PBEsol gives the (11-20) surface of TlAlPAs in P3m1 (8.2 Å film) a CBM depth below vacuum of 4.23 eV.
PBE predicts that the BaHfN2(11-20) surface in No. 160 (9.1 Å thick) has a CBM depth below vacuum of 2.43 eV.
r2SCAN predicts that the Al2SeS(100) surface in No. 31 (7.5 Å thick) has a CBM depth below vacuum of 3.90 eV.
HSE06@PBE gives the MgCdTe2(11-20) surface in No. 156 (6.9 Å thick) a CBM depth below vacuum of 3.14 eV.
PBE0@PBE gives the CdZnSSe(11-20) surface in No. 156 (6.1 Å thick) a CBM depth below vacuum of 3.21 eV.
PBE+D3 predicts that a (10-10) film of InSb (about 12 Å thick) has a CBM depth below vacuum of 3.86 eV.
r2SCAN+D3(BJ) predicts that a sheet of Mo2S3Se in Cm (2 layers) (remark: doubtful) has a CBM depth below vacuum of 4.04 eV.
LDA predicts that a two-dimensional crystal of Sb2Te3 has a CBM depth below vacuum of 4.43 eV.